Simulation summary

Crystal & Space group & Theory & Remark & Enthalpy of mixing ΔH_mix from the Fd-3m end members ZnTa2N4 and ZnNb2N4 [meV per atom] \\
\hline
ZnTaNbN4 (zinc tantalum niobium nitride) & No. 74 & mBEEF & doubtful: the cell and its end members may not have kept one structure & 0.315 \\